r2SCAN+rVV10, for the best-conducting or the mean polarisation predicts that NbMo$_{5}$ [Cmmm] (remark: above a zero of ε1 at 2.11 eV that is too damped to count) has a lowest plasmon energy for the most conductive or the average polarisation of 11.23 eV.
isotropic Eliashberg theory in r2SCAN gives ScZr$_{2}$N$_{3}$ [Immm] an isotropic Eliashberg T$_{c}$ of 3.0 K.
r2SCAN meta-GGA gives the (112) facet of Ti$_{3}$VMo [P2$_{1}$/m] a work function of 4.28 eV.
r2SCAN0 gives Zn2AuF5 [Cmcm] a calculated minimum direct band gap of 2.91 eV, a density of 6.81 g/cm³ and an energy relative to competing phases of 153 meV per atom.